crystal	symmetry	theory	result
SrMgRh	P4/nmm	DFT-r2SCAN	mean Bader effective charge Q$_{B}$ of Sr 1.21 e; mean Bader effective charge Q$_{B}$ of Mg 1.44 e; mean Bader effective charge Q$_{B}$ of Rh -2.65 e
LaCo$_{8}$P$_{5}$	Pmmn	DFT-r2SCAN	mean Bader effective charge Q$_{B}$ of La 1.54 e; mean Bader effective charge Q$_{B}$ of Co 0.18 e; mean Bader effective charge Q$_{B}$ of P -0.59 e
BaCd$_{2}$(PO$_{4}$)$_{2}$	R$\bar{3}$	DFT-r2SCAN	mean Bader effective charge Q$_{B}$ of Ba 1.70 e; mean Bader effective charge Q$_{B}$ of Cd 1.40 e; mean Bader effective charge Q$_{B}$ of P 3.84 e; mean Bader effective charge Q$_{B}$ of O -1.52 e
MgAgIn	I4mm	DFT-r2SCAN	mean Bader effective charge Q$_{B}$ of Mg 1.53 e; mean Bader effective charge Q$_{B}$ of Ag -0.92 e; mean Bader effective charge Q$_{B}$ of In -0.60 e
Pd$_{2}$GaSb	P2$_{1}$/c	DFT-r2SCAN	mean Bader effective charge Q$_{B}$ of Pd -0.46 e; mean Bader effective charge Q$_{B}$ of Ga 0.53 e; mean Bader effective charge Q$_{B}$ of Sb 0.39 e
Ti$_{6}$P$_{2}$N	C2/m	DFT-r2SCAN	mean Bader effective charge Q$_{B}$ of Ti 1.00 e; mean Bader effective charge Q$_{B}$ of P -2.07 e; mean Bader effective charge Q$_{B}$ of N -1.89 e
C$_{14}$H$_{10}$ClN$_{3}$Pt	C2/c	r2SCAN+rVV10	mean Bader effective charge Q$_{B}$ of Pt 0.79 e; mean Bader effective charge Q$_{B}$ of C 0.19 e; mean Bader effective charge Q$_{B}$ of N -1.24 e; mean Bader effective charge Q$_{B}$ of H 0.08 e; mean Bader effective charge Q$_{B}$ of Cl -0.62 e
Ba$_{4}$TiRu$_{3}$O$_{12}$	R$\bar{3}$m	DFT-r2SCAN	mean Bader effective charge Q$_{B}$ of Ba 1.62 e; mean Bader effective charge Q$_{B}$ of Ti 2.30 e; mean Bader effective charge Q$_{B}$ of Ru 1.72 e; mean Bader effective charge Q$_{B}$ of O -1.16 e